Simulation summary

With HSE06 ΔSCF on r2SCAN+rVV10 geometries, we obtain for a Cl atom (in Cl3Hf; bonded to Hf; one of 3 alike) of the adsorbed product of the step N-H* + HfCl4 → N-HfCl3* + HCl on NH2-functionalized α-cristobalite SiO2(101) (4.9 groups/nm²) (coverage 0.61 per nm²) (remark: not checked against measurements; one of several forms of this termination; the surface is metastable, as it has a lower form; the product may have lower forms) a Cl 2p3/2 XPS chemical shift referenced to the Cl atom bonded to Hf in the free HfCl4 molecule of -3.69 eV. Calculations on the electron-induced dipolar dissociation of gaseous NbF2Cl into F⁻ and NbFCl⁺ with PBE0-D3(BJ)//ωB97X-D3(BJ) (remark: not checked against measurements) yield a thermochemical threshold at 0 K of 10.64 eV. With r2SCAN+rVV10, we obtain for the reaction O-H* + MoO2Cl2 → O-MoO2Cl* + HCl (first ligand exchange) on hydroxylated anatase TiO2(001), OH_t density = 4.7 nm⁻² (t = terminal) (1.28 nm² cell) a zero-point energy correction to the transition-state energy relative to the separated reactants of 0.02 eV and a zero-point vibrational energy (ZPVE) correction to the reaction energy between separated reactants and separated products of -0.09 eV. Calculations on a free-standing HfO2 slab (parent phase: polar orthorhombic Pca21, orientation: (001), cation layers: 6) (polar axis c, 1×2 cell, with 2 × (OH⁻ added on the positive face and H⁺ added on the negative face) per 52 Å² cell) with r2SCAN on r2SCAN+rVV10 geometries (remark: not checked against measurements; sensitive to the arrangement of H) yield a vacuum level difference between the polar faces (positive minus negative) of 1.07 eV. With HSE06 on r2SCAN geometries, we obtain for an In atom (bonded to 5 O at 2.04 to 2.33 Å) in amorphous 3:1:2 indium-gallium-zinc oxide (defect-free, quenched sample 3) (remark: such values missed their lab check, which had only other elements; a learned potential made the glass) a ¹¹⁵In C_Q of -312 MHz. Calculations on the aqueous-phase conversion of [Ge(OH)6]²⁻ to [Ge(C3H2O4)(OH)4]²⁻ with uptake of one C3H4O4 and release of 2 H2O (ligand, in any protonation state: malonate) with PBE0-D3(BJ)/SMD//B3LYP-D4 with no outer waters (remark: not checked against measurements, and ωB97M-V/SMD's mean absolute error on binding constants is 8.1 log units) yield a log K at 25 °C of 22.2. Calculations on an O atom (bonded to 1 In, 1 Ga and 2 Zn at 1.83 to 2.26 Å) in amorphous In-Ga-Zn oxide (In:Ga:Zn = 2:1:2) (defect-free, quenched sample 2) with r2SCAN with semicore states (remark: such values missed their lab check; a learned potential made the glass) yield a NQCC C_Q for ¹⁷O of -1.38 MHz. Calculations on As on O's site in rutile SnO2 [P42/mnm] with r2SCAN (remark: a lower state may be missing) yield an unpaired-electron count n_unp at a net charge of +1 of 0.0, an unpaired-electron count n_unp at a net charge of 0 of 1 and a local magnetic moment on the As atom in charge state 0, within its PAW sphere of 0.38 μB. Calculations on [Mg(C2H4O7P2)(H2O)4]²⁻(aq) (octahedral, singlet, ligand bound by 2 phosphoryl O, protonated at alcohol O; ligand, in any protonation state: 1-hydroxyethane-1,1-diphosphonate) with ωB97M-V/SMD//B3LYP-D4 with 12 explicit outer waters yield a combined IAO charge of all outer-sphere H2O molecules of -0.51 e. With transition-state theory on r2SCAN-D4//PBE0-D3(BJ), we obtain for the gas-phase reaction GaH2Me → GaH + CH4 (remark: not checked against measurements) a log10 k∞ (s⁻¹) at 200 °C of -13.4, a log10 k∞ (s⁻¹) at 300 °C of -8.6 and a log10 k∞ (s⁻¹) at 400 °C of -5.1. With r2SCAN+rVV10, we obtain for the band of the torsion of OH bonded to Ge (the higher in wavenumber of 2 such; one mode per cell) at the reacting site after the step O-H* + SiMe3(NMe2) → O-SiMe3* + HNMe2 on germanium (100)-(2×1) surface with one OH group and one hydrogen atom per dimer and the groups lined up on one side of the row (1.3 nm² cell) (remark: the product may have lower forms) an ω_harm of 435 cm-1 and an ω_harm (D in place of H) of 313 cm-1. Calculations on a 4-layer stack of BN in Ab Bc Ab Bc stacking (sites lettered from the bottom, anions in capitals) with HSE06 on r2SCAN+rVV10 geometries (remark: not checked against measurements) yield an energy of the valence band top at K measured from the vacuum level above of -6.513 eV, a layer 1 contribution to the VBM (layers counted from the bottom) of 97 %, a layer 2 contribution to the VBM (layers counted from the bottom) of 0.00 %, a layer 3 contribution to the VBM (layers counted from the bottom) of 3 %, a layer 4 contribution to the VBM (layers counted from the bottom) of 0.00 % and an E_CBM(M) − E_vac (top side) of -0.835 eV.